the cubic NaCl(110)/tetragonal AlGaAs2(100) [zincblende (110)] interface, lattice match 4 was studied in r2SCAN+rVV10, where its work of separation equals 0.875 J/m², its shortest distance across equals 2.40 Å and its interface dipole equals -1.97 eV.
the β-TeO3(01-12)/orthorhombic GeAsSe(001) interface, lattice match 2 was studied in r2SCAN+rVV10, where its work of separation equals 1.05 J/m², its shortest distance across equals 1.73 Å and its interface dipole equals 3.66 eV.
the cubic ScSe(100)/rhombohedral Sb(0001) interface was studied in r2SCAN+rVV10, where its work of separation equals 0.589 J/m², its shortest distance across equals 3.07 Å and its contact potential equals -0.853 eV.
Within r2SCAN+rVV10, the monoclinic MoO2(100)/antifluorite Na2Te(111) interface (remark: this method failed a lab check: work of separation) is found to have a work of separation of 0.634 J/m².
Within r2SCAN+rVV10, Fm-3m MgO(100) on I41/a SrAu2O4(101) is found to have a work of separation of 0.815 J/m², a shortest distance across of 2.05 Å and an interface dipole of -0.0382 eV.
R-3m PdCoO2(0001) on Fm-3m K2Te(110), fit 3 was studied in r2SCAN+rVV10 (remark: this method failed a lab check: work of separation), where its work of separation equals 1.51 J/m².
the cubic InP(110)/cubic ZnGa2O4(110) interface was studied in r2SCAN+rVV10, where its work of separation equals 1.22 J/m², its shortest distance across equals 2.20 Å and its interface dipole equals -0.567 eV.
Within r2SCAN+rVV10, the cubic SrTe(100)/cubic CaO(100) interface is found to have a work of separation of 0.576 J/m², a shortest distance across of 2.68 Å and an interface dipole of 1.17 eV.
bilayer V2O5 was studied in r2SCAN+rVV10, where its work of separation equals 0.441 J/m², its shear stiffness equals 83.3 GPa/nm and its gap between the layers' outermost nuclei equals 0.0959 Å.
the zircon-type HfSiO4(100)/hexagonal WSe2(0001) interface was studied in r2SCAN+rVV10, where its work of separation equals 0.379 J/m², its shortest distance across equals 3.04 Å and its interface dipole equals 0.180 eV.
P63mc PbI2(0001) [4H polytype] on P63/m PrBr3(10-10) was studied in r2SCAN+rVV10, where its work of separation equals 0.158 J/m², its shortest distance across equals 3.83 Å and its interface dipole equals -0.132 eV.
the orthorhombic Pd3Te2(010)/tetragonal ZrO2(100) interface, lattice match 2 was studied in r2SCAN+rVV10 (remark: this method failed a lab check: work of separation), where its work of separation equals 0.880 J/m².
Within r2SCAN+rVV10, the hexagonal Ti3Se4(10-10)/cubic BeS(110) interface (remark: this method failed a lab check: work of separation) is found to have a work of separation of 1.15 J/m².
the Pt(001)–BaO-ended cubic perovskite-structured BaZrO3(001) interface was studied in r2SCAN+rVV10 (remark: this method failed a lab check: a work of adhesion's change between two substrates), where its work of separation equals 1.35 J/m², its work of adhesion (at most twice the metal's surface energy) equals 1.35 J/m² and its contact angle equals 117 degrees.
the monoclinic ZnSiO3(010)/tetragonal CuAlS2(101) interface was studied in r2SCAN+rVV10, where its work of separation equals 1.02 J/m², its shortest distance across equals 1.73 Å and its interface dipole equals -0.879 eV.
the hexagonal Co(0001)/cubic MgS(100) interface was studied in r2SCAN+rVV10 (remark: this method failed a lab check: work of separation), where its work of separation equals 1.15 J/m².
Pm-3m LuPd(100) on Fm-3m CaO(100), fit 2 was studied in r2SCAN+rVV10 (remark: this method failed a lab check: work of separation), where its work of separation equals 1.21 J/m².
the tetragonal Sr2Nb5O9(001)/cubic NaBr(100) interface, lattice match 2 was studied in r2SCAN+rVV10 (remark: this method failed a lab check: work of separation), where its work of separation equals 0.438 J/m².
the cubic LaS(100)/cubic LaSe(100) interface was studied in r2SCAN+rVV10, where its work of separation equals 1.64 J/m², its shortest distance across equals 2.91 Å and its contact potential equals -0.334 eV.
Within r2SCAN+rVV10, the cubic Ir(100)/cubic ScAl3(100) interface is found to have a work of separation of 5.31 J/m², a shortest distance across of 2.41 Å and a contact potential of 1.30 eV.
Within r2SCAN+rVV10, the cubic SrF2(111)/tetragonal AgAlSe2(101) interface, lattice match 2 is found to have a work of separation of 0.720 J/m², a shortest distance across of 1.74 Å and an interface dipole of -1.20 eV.
P41212 TeO2(100) on P21/m In6S7(001) was studied in r2SCAN+rVV10, where its work of separation equals 0.289 J/m², its shortest distance across equals 2.20 Å and its interface dipole equals -0.922 eV.
the rhombohedral YOF(0001)/monoclinic MnPS3(001) interface was studied in r2SCAN+rVV10, where its work of separation equals 0.257 J/m², its shortest distance across equals 2.90 Å and its interface dipole equals 0.107 eV.
Within r2SCAN+rVV10, the orthorhombic AlGaN2(010) [wurtzite (10-10)]/hexagonal MoTe2(0001) interface is found to have a work of separation of 0.480 J/m², a shortest distance across of 3.35 Å and an interface dipole of 0.186 eV.